Calculated properties

r2SCAN meta-GGA gives substitutional Fe on the Pt site (FePt) in monoclinic Ge2Hf2Pt (C2/m, no. 12) (dopant: Fe, 16.7%) an electronic density of states near the Fermi level (within about 0.4 eV) of 0.384 states/eV per atom.
HISS predicts that a nanosheet of CaI2 has an E_vac − E_CBM of 2.3 eV.
r2SCAN meta-GGA predicts that neutral vanadium on the Fe site in cubic FeMoV6 (Pm-3, no. 200) (32-atom cell, chemical potentials of the pure elements) has an energy of formation of 0.2 eV.
r2SCAN meta-GGA gives the cubic Fr2H6Pd(110) surface (Fm-3m, no. 225) (12.8 Å thick) a surface energy σ of 0.2 J m-2.
r2SCAN meta-GGA predicts that the tetragonal CoFeNi3(110) surface (I4mm, no. 107) (3.5 Å thick) has an electronic density of states near the Fermi level (within about 0.2 eV) of 1.001 states/eV per atom, a near-EF spin polarization of -70.19 % and a highest spin moment of any atom of 3.280 Bohr magnetons.
optPBE-vdW gives monoclinic FeSc4Te (C2/c, no. 15) a calculated bandgap energy of 0.0 eV.
HSE06 hybrid DFT predicts that trigonal BaCa2MgO8Sn2 (P-3, no. 147) has a CBM effective mass of 0.39 m_e.
DFT (PBEsol) gives substitutional Co on the Al site (CoAl) in NiAs-type AlAs (P6_3/mmc, no. 194) (substitution level 1/18) a substitution energy E_sub of 0.7 eV.
DFT (PBEsol) gives the cubic IrTiZn2(110) surface (F-43m, no. 216) (12.9 Å thick) (remark: doubtful: the cells may differ in a second way, such as a distortion that only some of them made, so their differences needn't come from the stated change) an electronic density of states near the Fermi level (within about 0.2 eV) of 0.636 states/eV per atom.
HISS gives a neutral Y vacancy (16-fold site) in Y3Fe7Si2 (C2/m) (36-atom cell) an electronic density of states near the Fermi level (within about 0.4 eV) of 0.342 states/eV per atom, a near-EF spin polarization of -20.43 %, a total magnetization of the cell of 45.97 Bohr magnetons and a highest spin moment of any atom of 3.075 Bohr magnetons.
r²SCAN+D3(BJ) predicts that a nanosheet of monoclinic HfSe6TaTi (Cm, no. 8) (2L) has an average nearest-neighbour interatomic distance of 2.581 Å, a thickness d from the bottommost to the topmost atom of 9.375 Å and an avg. interlayer spacing of 6.183 Å.
DFT (PBEsol) predicts that tetragonal Co3NiPt4 (I4/mmm, no. 139) has an electronic density of states near the Fermi level (within about 0.2 eV) of 1.131 states/eV per atom, a near-EF spin polarization of -57.53 %, a Hill-averaged shear modulus GH of 121.0 GPa, an E_VRH of 312.9 GPa, an elastic constant C11 of 372.3 GPa and an elastic constant C12 of 207.3 GPa.